Computed values

- B5AlP5As in P3m1, no. 156, +1.5% uniaxial strain along [11-20]: GFN1-xTB (tight binding) volume 13.7 Å³ per atom
- Ca3IrO6 in Fm-3m, no. 225: HSE06 hybrid DFT largest spin moment on one atom 1.743 μB
- MnFe2Co2 in Fmm2, no. 42, +2.25% shear strain between [010] and [001]: SevenNet-0 (machine-learned potential) (remark: doubtful: it relaxed to a cell whose proportions differ from the given one's by over 8%) energy relative to the unstrained cell -13.01 meV/atom, shear stress -0.373 GPa
- Ca2Ag2ZrSe4S in Cm, no. 8: SevenNet-0 (machine-learned potential) (remark: without LO-TO splitting) highest zone-center phonon 264 cm⁻¹